Computed values

Crystal  Space group  Theory  Result  experimental value
TiTaNi2Al3Si  Pmm2  r²SCAN  mass density 6.717 g/cc; mean distance to the closest neighbouring atom 2.531 Å; unit-cell edge length a 3.402 Å; unit cell dimension b 3.844 Å; length of lattice vector c 8.607 Å; average distance from Al to its 12 nearest neighbors 2.765 Å  -
Ga<sub>2</sub>Pu  Fd-3m  GGA-PBEsol  mass density 11.47 g/cc; mean distance to the closest neighbouring atom 2.853 Å; unit-cell edge length a 7.630 Å; average distance from Ga to its 6 nearest neighbors 2.698 Å  Ga2Pu (AlB2 type, P6/mmm): density 9.77 g/cm³ (X-ray)
Ge<sub>4</sub>Hf<sub>3</sub>Pd<sub>4</sub>Zr  Cm  r²SCAN  mass density 10.61 g/cc; mean distance to the closest neighbouring atom 2.613 Å; unit-cell edge length a 15.21 Å; unit cell dimension b 4.275 Å; length of lattice vector c 7.401 Å; β (conventional cell) 119.1 °  -
GeMg<sub>2</sub>O<sub>6</sub>Sn  C2/m  HSE  mass density 5.599 g/cc; mean distance to the closest neighbouring atom 1.974 Å; unit-cell edge length a 9.564 Å; unit cell dimension b 2.903 Å; length of lattice vector c 7.197 Å; β (conventional cell) 94.33 °  -
Al2GaPN2  C2  r²SCAN  mass density 4.449 g/cc; mean distance to the closest neighbouring atom 2.058 Å; average distance from P to its 6 nearest neighbors 2.428 Å; average distance from N to its 6 nearest neighbors 2.185 Å  -
trogtalite (cobalt diselenide)  -  r²SCAN  mass density 7.382 g/cc; mean distance to the closest neighbouring atom 2.402 Å; unit-cell edge length a 5.800 Å; average distance from Se to its 4 nearest neighbors 2.438 Å  density 7.1618 g/cm³ (300 K), a = 5.857 Å (pyrite)
TaIrGe  Pnma  r²SCAN  mass density 15.94 g/cc; mean distance to the closest neighbouring atom 2.520 Å; unit-cell edge length a 6.452 Å; unit cell dimension b 3.884 Å; length of lattice vector c 7.415 Å; average distance from Ir to its 4 nearest neighbors 2.473 Å  -
AlB2-type BaGa<sub>2</sub>  -  r²SCAN  mass density 5.308 g/cc; mean distance to the closest neighbouring atom 2.901 Å  -